{"formula": "rhombohedral Pb4HgSSe4", "sg": "R3m", "xc": "PET-OMat-S (machine-learned potential)", "remark": "doubtful: it relaxed to a cell whose proportions differ from the given one's by over 8%", "volume [Å³ per atom]": 37.1}
{"formula": "orthorhombic NiAu5", "sg": "Cmmm", "xc": "r²SCAN+rVV10", "volume [Å³ per atom]": 16.1}
{"formula": "hexagonal Ir2Si", "sg": "P-62m", "xc": "r2SCAN", "volume [Å³ per atom]": 14.0}
{"formula": "monoclinic BiSb3Se4Te2", "sg": "Pm", "xc": "r²SCAN+D3(BJ)", "volume [Å³ per atom]": 29.5}
{"formula": "CuGePO", "sg": "R3m", "xc": "LDA", "volume [Å³ per atom]": 15.1}
{"formula": "tetragonal RuAu", "sg": "P4/nmm", "xc": "HSE06", "volume [Å³ per atom]": 15.5}
{"formula": "Bi4AsPSe3S", "sg": "Cm", "xc": "r2SCAN", "volume [Å³ per atom]": 27.8}
{"formula": "monoclinic Ag2CdGeSeTe3", "sg": "Cm", "case": "+1% axial strain in the [100] direction", "xc": "SG4", "volume [Å³ per atom]": 29.7}